DFT results

r2SCAN gives an O atom (bonded to 3 Ga at 1.81 to 1.97 Å) in Ga2O3 in the amorphous phase (undefected host, quenched structure no. 4) (remark: such values missed their lab check; a learned potential made the glass) a C_Q (e²qQ/h) of ¹⁷O of 5.55 MHz and a quadrupolar asymmetry parameter ηQ of 0.61.
LC-ωPBE-D3(BJ)/SMD//B3LYP-D4 gives aqueous-phase OH⁻ attack cleaving the Si–O linkage of a SiF3-OAs(OH)2 cluster representing arsenic-doped oxide (3 extra explicit H2O, [etchant] = 1 M, associative pathway) (remark: this method missed its lab check) a Gibbs free energy of the reactant complex relative to the separated reactants at 25 °C of -11.3 kJ mol⁻¹, a Gibbs energy of activation for TS1 measured from the separated reactants (Si-O formation and H transfer, 25 °C) of 7.0 kJ mol⁻¹, a ΔG(INT1, adduct) at 25 °C relative to separated reactants of -73.6 kJ mol⁻¹, a relative free energy of TS2 at 25 °C (Si-O bond formation, separated reactants taken as zero) of -35.2 kJ mol⁻¹, a Gibbs free energy of the second intermediate (adduct) relative to the separated reactants at 25 °C of -43.6 kJ mol⁻¹ and a Gibbs energy ΔG of transition state 3 (involving 3 hydrogen transfers) at 25 °C referenced to the reactants at infinite separation of -16.2 kJ mol⁻¹.